First-principles data

formula & space group & functional & result \\
\hline
CaRh2O4 & Pnma & r²SCAN & 11 component of the elastic stiffness tensor in Voigt notation 300 GPa; 12 component of the elastic stiffness tensor in Voigt notation 122 GPa; 13 component of the elastic stiffness tensor in Voigt notation 136 GPa; 22 component of the elastic stiffness tensor in Voigt notation 398 GPa; 23 component of the elastic stiffness tensor in Voigt notation 149 GPa; 33 component of the elastic stiffness tensor in Voigt notation 333 GPa \\
monoclinic LaY$_{3}$Pd$_{4}$ & Pm, monoclinic & r²SCAN & 44 component of the elastic stiffness tensor in Voigt notation 29.3 GPa; 55 component of the elastic stiffness tensor in Voigt notation 24.5 GPa; 66 component of the elastic stiffness tensor in Voigt notation 34.6 GPa; 15 component of the elastic stiffness tensor in Voigt notation -2.4 GPa; 25 component of the elastic stiffness tensor in Voigt notation 1.1 GPa; 35 component of the elastic stiffness tensor in Voigt notation -1.4 GPa \\
CaGeF & R-3m & r²SCAN & 11 component of the elastic stiffness tensor in Voigt notation 131 GPa; 12 component of the elastic stiffness tensor in Voigt notation 42.7 GPa; 13 component of the elastic stiffness tensor in Voigt notation 37.1 GPa; 33 component of the elastic stiffness tensor in Voigt notation 110 GPa; 44 component of the elastic stiffness tensor in Voigt notation 46.0 GPa; 14 component of the elastic stiffness tensor in Voigt notation 6.0 GPa \\
MgHf2Zn3 & P4/mmm & r²SCAN & 11 component of the elastic stiffness tensor in Voigt notation 123 GPa; 12 component of the elastic stiffness tensor in Voigt notation 82.1 GPa; 13 component of the elastic stiffness tensor in Voigt notation 77.1 GPa; 33 component of the elastic stiffness tensor in Voigt notation 110 GPa; 44 component of the elastic stiffness tensor in Voigt notation 75.7 GPa; 66 component of the elastic stiffness tensor in Voigt notation 60.9 GPa \\
monoclinic KVO$_{2}$(SeO$_{4}$)·3H$_{2}$O & P2$_{1}$, monoclinic & r²SCAN & 44 component of the elastic stiffness tensor in Voigt notation 13.3 GPa; 55 component of the elastic stiffness tensor in Voigt notation 17.2 GPa; 66 component of the elastic stiffness tensor in Voigt notation 17.6 GPa; 15 component of the elastic stiffness tensor in Voigt notation -3.8 GPa; 25 component of the elastic stiffness tensor in Voigt notation -2.5 GPa; 35 component of the elastic stiffness tensor in Voigt notation 3.4 GPa \\
tetragonal NiRhSi & P4/nmm, tetragonal & r²SCAN & 11 component of the elastic stiffness tensor in Voigt notation 280 GPa; 12 component of the elastic stiffness tensor in Voigt notation 214 GPa; 13 component of the elastic stiffness tensor in Voigt notation 193 GPa; 33 component of the elastic stiffness tensor in Voigt notation 382 GPa; 44 component of the elastic stiffness tensor in Voigt notation 93.2 GPa; 66 component of the elastic stiffness tensor in Voigt notation 140 GPa \\
triclinic C$_{14}$H$_{30}$N$_{8}$O$_{4}$Pt & P$\bar{1}$, triclinic & r2SCAN+rVV10 & 24 component of the elastic stiffness tensor in Voigt notation 3.7 GPa; 25 component of the elastic stiffness tensor in Voigt notation -5.9 GPa; 26 component of the elastic stiffness tensor in Voigt notation -3.7 GPa; 34 component of the elastic stiffness tensor in Voigt notation -0.8 GPa; 35 component of the elastic stiffness tensor in Voigt notation -6.2 GPa; 36 component of the elastic stiffness tensor in Voigt notation -0.7 GPa \\
triclinic La$_{3}$MgIr & P$\bar{1}$, triclinic & r²SCAN & 45 component of the elastic stiffness tensor in Voigt notation -5.2 GPa; 46 component of the elastic stiffness tensor in Voigt notation 1.9 GPa; 56 component of the elastic stiffness tensor in Voigt notation -2.6 GPa \\
Ca2YAu3 & Cmmm & r²SCAN & 44 component of the elastic stiffness tensor in Voigt notation 25.2 GPa; 55 component of the elastic stiffness tensor in Voigt notation 29.9 GPa; 66 component of the elastic stiffness tensor in Voigt notation 26.0 GPa \\
AuFTe$_2$ & Cm & r2SCAN+rVV10 & 46 component of the elastic stiffness tensor in Voigt notation 9.5 GPa \\
tetragonal WPt$_{12}$Al$_{3}$ & P4/mmm, tetragonal & r²SCAN & 11 component of the elastic stiffness tensor in Voigt notation 355 GPa; 12 component of the elastic stiffness tensor in Voigt notation 202 GPa; 13 component of the elastic stiffness tensor in Voigt notation 199 GPa; 33 component of the elastic stiffness tensor in Voigt notation 349 GPa; 44 component of the elastic stiffness tensor in Voigt notation 111 GPa; 66 component of the elastic stiffness tensor in Voigt notation 122 GPa \\
monoclinic Pt$_{5}$S$_{4}$ & P2$_{1}$/c, monoclinic & r²SCAN & 44 component of the elastic stiffness tensor in Voigt notation 73.7 GPa; 55 component of the elastic stiffness tensor in Voigt notation 49.7 GPa; 66 component of the elastic stiffness tensor in Voigt notation 123 GPa; 15 component of the elastic stiffness tensor in Voigt notation 2.1 GPa; 25 component of the elastic stiffness tensor in Voigt notation 5.4 GPa; 35 component of the elastic stiffness tensor in Voigt notation 2.2 GPa \\
monoclinic C$_{8}$H$_{11}$N$_{3}$O$_{4}$ & P2$_{1}$, monoclinic & r2SCAN+rVV10 & 46 component of the elastic stiffness tensor in Voigt notation 2.1 GPa \\
monoclinic SrBiCuSe$_{3}$ & P2$_{1}$/m, monoclinic & r2SCAN+rVV10 & 11 component of the elastic stiffness tensor in Voigt notation 66.4 GPa; 12 component of the elastic stiffness tensor in Voigt notation 35.2 GPa; 13 component of the elastic stiffness tensor in Voigt notation 35.6 GPa; 22 component of the elastic stiffness tensor in Voigt notation 104 GPa; 23 component of the elastic stiffness tensor in Voigt notation 24.1 GPa; 33 component of the elastic stiffness tensor in Voigt notation 81.6 GPa \\
monoclinic CsNbCl$_{6}$ & C2/c, monoclinic & r2SCAN+rVV10 & 46 component of the elastic stiffness tensor in Voigt notation 0.9 GPa \\
monoclinic KFe(SO$_{4}$)$_{2}$ & C2/m, monoclinic & r2SCAN+U & 44 component of the elastic stiffness tensor in Voigt notation 19.1 GPa; 55 component of the elastic stiffness tensor in Voigt notation 17.1 GPa; 66 component of the elastic stiffness tensor in Voigt notation 30.8 GPa; 15 component of the elastic stiffness tensor in Voigt notation -8.2 GPa; 25 component of the elastic stiffness tensor in Voigt notation -5.2 GPa; 35 component of the elastic stiffness tensor in Voigt notation -5.6 GPa \\
orthorhombic CaVO$_{3}$ & - & r2SCAN+U & 44 component of the elastic stiffness tensor in Voigt notation 92.9 GPa; 55 component of the elastic stiffness tensor in Voigt notation 123 GPa; 66 component of the elastic stiffness tensor in Voigt notation 114 GPa \\
monoclinic Mg$_{8}$IrPt$_{2}$ & C2/m, monoclinic & r²SCAN & 11 component of the elastic stiffness tensor in Voigt notation 87.5 GPa; 12 component of the elastic stiffness tensor in Voigt notation 43.6 GPa; 13 component of the elastic stiffness tensor in Voigt notation 42.8 GPa; 22 component of the elastic stiffness tensor in Voigt notation 137 GPa; 23 component of the elastic stiffness tensor in Voigt notation 66.0 GPa; 33 component of the elastic stiffness tensor in Voigt notation 125 GPa \\
monoclinic IrSbSe & P2$_{1}$/c, monoclinic & r²SCAN & 46 component of the elastic stiffness tensor in Voigt notation -21.5 GPa \\
triclinic KAlH$_{4}$P$_{4}$O$_{14}$ & P$\bar{1}$, triclinic & r2SCAN+rVV10 & 11 component of the elastic stiffness tensor in Voigt notation 88.6 GPa; 12 component of the elastic stiffness tensor in Voigt notation 22.8 GPa; 13 component of the elastic stiffness tensor in Voigt notation 28.6 GPa; 22 component of the elastic stiffness tensor in Voigt notation 87.5 GPa; 23 component of the elastic stiffness tensor in Voigt notation 35.2 GPa; 33 component of the elastic stiffness tensor in Voigt notation 82.3 GPa \\
rhombohedral PdCr$_{6}$S$_{8}$ & R$\bar{3}$, rhombohedral & r²SCAN & 15 component of the elastic stiffness tensor in Voigt notation -0.5 GPa \\
monoclinic Ti$_{4}$AlSn & C2/m, monoclinic & r²SCAN & 46 component of the elastic stiffness tensor in Voigt notation -1.5 GPa \\
monoclinic YScMn$_{2}$Si$_{2}$C & Cm, monoclinic & r²SCAN & 46 component of the elastic stiffness tensor in Voigt notation 5.1 GPa \\
Ca4CrN4 & P-1 & r²SCAN & 44 component of the elastic stiffness tensor in Voigt notation 47.9 GPa; 55 component of the elastic stiffness tensor in Voigt notation 48.0 GPa; 66 component of the elastic stiffness tensor in Voigt notation 59.8 GPa; 14 component of the elastic stiffness tensor in Voigt notation -5.5 GPa; 15 component of the elastic stiffness tensor in Voigt notation 11.2 GPa; 16 component of the elastic stiffness tensor in Voigt notation -6.4 GPa \\
orthorhombic NbV$_{6}$Mo$_{5}$ & Cmmm, orthorhombic & r²SCAN & 44 component of the elastic stiffness tensor in Voigt notation 27.3 GPa; 55 component of the elastic stiffness tensor in Voigt notation 23.8 GPa; 66 component of the elastic stiffness tensor in Voigt notation 98.3 GPa \\
orthorhombic NaLaGa$_{4}$S$_{8}$ & Fddd, orthorhombic & r²SCAN & 44 component of the elastic stiffness tensor in Voigt notation 17.5 GPa; 55 component of the elastic stiffness tensor in Voigt notation 22.0 GPa; 66 component of the elastic stiffness tensor in Voigt notation 30.6 GPa \\
monoclinic Hf$_{2}$Zr$_{4}$Ti & C2/m, monoclinic & r²SCAN & 46 component of the elastic stiffness tensor in Voigt notation -14.1 GPa \\
monoclinic Zn$_{2}$NiV$_{3}$O$_{8}$ & C2, monoclinic & r2SCAN+U & 44 component of the elastic stiffness tensor in Voigt notation 60.3 GPa; 55 component of the elastic stiffness tensor in Voigt notation 54.1 GPa; 66 component of the elastic stiffness tensor in Voigt notation 48.1 GPa; 15 component of the elastic stiffness tensor in Voigt notation -18.4 GPa; 25 component of the elastic stiffness tensor in Voigt notation 12.3 GPa; 35 component of the elastic stiffness tensor in Voigt notation -1.6 GPa \\
cubic ThV$_{2}$Al$_{20}$ & Fd$\bar{3}$m, cubic & r²SCAN & 11 component of the elastic stiffness tensor in Voigt notation 188 GPa; 12 component of the elastic stiffness tensor in Voigt notation 60.9 GPa; 44 component of the elastic stiffness tensor in Voigt notation 77.9 GPa \\
orthorhombic Zr$_{2}$Cr$_{3}$Si & Cmcm, orthorhombic & r²SCAN & 44 component of the elastic stiffness tensor in Voigt notation 60.2 GPa; 55 component of the elastic stiffness tensor in Voigt notation 76.2 GPa; 66 component of the elastic stiffness tensor in Voigt notation 62.8 GPa \\
orthorhombic PuPt & Cmcm, orthorhombic & r²SCAN & 44 component of the elastic stiffness tensor in Voigt notation 38.0 GPa; 55 component of the elastic stiffness tensor in Voigt notation 41.4 GPa; 66 component of the elastic stiffness tensor in Voigt notation 21.2 GPa \\
triclinic C$_{21}$H$_{18}$O$_{7}$ & P1, triclinic & r2SCAN+rVV10 & 24 component of the elastic stiffness tensor in Voigt notation 0.0 GPa; 25 component of the elastic stiffness tensor in Voigt notation 1.3 GPa; 26 component of the elastic stiffness tensor in Voigt notation 1.7 GPa; 34 component of the elastic stiffness tensor in Voigt notation 2.7 GPa; 35 component of the elastic stiffness tensor in Voigt notation 6.0 GPa; 36 component of the elastic stiffness tensor in Voigt notation 1.4 GPa \\